DFT results

(10-10) TiNbFe$_{4}$ surface [P-3m1], 4.0 Å slab; PBEsol (remark: doubtful); nearest-neighbor distance averaged over all atoms 2.409 angstrom; slab thickness d between the centres of the outermost atoms 2.797 angstrom; shortest interatomic distance 2.279 angstrom
(100) CaRuSn surface [P4/nmm], 6.8 Å slab; r²SCAN+rVV10; E$_{vac}$ − E$_{F}$ 3.67 eV
ordered Zr$_{0.75}$Ti$_{0.25}$Ni$_{2}$ [Immm]; PBEsol; volume per atom 13.5 Å^3/atom
ordered Ga$_{0.375}$Al$_{0.625}$As [Pm], neutral As vacancy (V$_{As}$) (site 3 of 8), supercell of 32 atoms; CAM-B3LYP (remark: doubtful); computed widest band gap in the vicinity of the Fermi level 1.879 eV
Sn2Si3C2Ge3 [I-4m2], (100) surface, 7.5 Å film; PBEsol (remark: doubtful: the cells may differ in a second way, such as a distortion that only some of them made, so their differences needn't come from the stated change); E$_{surf}$ 0.98 J/m^2
CaAl$_{3}$Ge [P1]; PBEsol; D(E) averaged from about 0.4 eV below to about 0.4 eV above E$_{F}$ 0.418 states/eV per atom
TiV2MoO10 [P4], neutral V vacancy, 28-atom cell, from the pure elements; LDA (remark: doubtful: it includes the strain energy of another functional's geometry); energy of formation 11.05 eV
Mo3Co2PtAl2 [Pm]; LDA; D(E) averaged from about 0.4 eV below to about 0.4 eV above E$_{F}$ 0.937 states/eV per atom